Simulation summary

According to PET-MAD-S 1.6 (machine-learned potential), the Heusler TiPd₂Sn (110) surface (4.5 Å slab) has a surface energy per unit area of 1.2 J/m².
At the DFT-LDA level, substitutional iodine on the sulfur site (site 1 of 4) in selenium disulfide (No. 1) (6.25% I substitution) shows a cell spin magnetic moment of 0.991 μB and a highest spin moment of any atom of 0.429 μB.
According to SCAN, a (100)-oriented surface of rubidium lithium selenide (RbLiSe) (No. 129) (6.8 Å slab) (remark: doubtful: it includes the strain energy of another functional's geometry) has a surface energy per unit area of 0.4 J/m².
According to HSE06 hybrid DFT, MgZnSi2O6 (C2/c) has an atomic volume of 11 A^3/atom.
At the HSE06 hybrid DFT level, substitutional tellurium on the germanium site in thortveitite-type indium germanate (No. 12) (1 out of 6) shows an a of 6.645 Å, a b-axis lattice constant of 8.970 Å, a unit-cell edge length c of 4.963 Å, a doped-site bond distance d_avg, averaged over the 4 nearest neighbours of 1.955 Å and a change in cell volume per atom of 0.267 %.
According to DFT (PBEsol), substitutional selenium on the sulfur site (next to 3 Hf and 3 Zr) in ordered Hf₀.₅Zr₁.₅CS (No. 156) (1 out of 8) has a density of states within about 0.4 eV of the Fermi energy of 0.217 states/eV per atom.
At the DFT (PBEsol) level, Fe substituting for Cd in chalcopyrite CdSiAs2 (I-42d) (1 in 8) shows a substitution energy E_sub of 1.4 eV.
According to DFT (PBEsol), palladium silicide (Pd₁₃Si₂) (No. 2) has an atomic volume of 14 A^3/atom.
At the r2SCAN+D3(BJ) level, Br2 Nb1 Se2 (No. 12) shows a calculated energy gap of 1.1 eV.
At the PET-MAD-S 1.6 (machine-learned potential) level, Sr8Pd5Au (I-4) shows an E_f of -0.5 eV atom⁻¹.
At the DFT (PBEsol) level, MgCu3Zn2 (P63/mmc) shows a lowest ω_opt(Γ) (< 0 if imaginary) of 54.36 cm^-1.
At the PET-OMat-S (machine-learned potential) level, a neutral lead monovacancy (next to 2 S and 4 Se) in Pb7 S3 Se4 (No. 12) (28-atom supercell, referenced to the pure elements) shows an E_f of 1.8 eV.
According to HSE06 hybrid DFT, the (100) surface of CsTlCu2Cl4 (I222) (11.1 Å film) has a surface energy per unit area of 0.1 J/m².
At the HSE06 hybrid DFT level, the C2 Hf4 N3 Zr1 (110) surface (No. 107) (4.6 Å slab) (remark: doubtful: it includes the strain energy of another functional's geometry) shows a surface energy per unit area of 1.8 J/m².
According to r2SCAN meta-GGA, substitutional iron on the manganese site in manganese(II) oxide (No. 166) (biaxial ε_∥ = -3.6% on (0001), doping level 1/14) has a cell spin magnetic moment of 1 μB and a highest spin moment of any atom of 4.417 μB.
At the DFT-LDA level, a two-dimensional crystal of mercury platinum chloride (HgPtCl₆) (No. 12) (1 layer thick) (remark: doubtful: it includes the strain energy of another functional's geometry) shows an E_f of -0.7 eV atom⁻¹.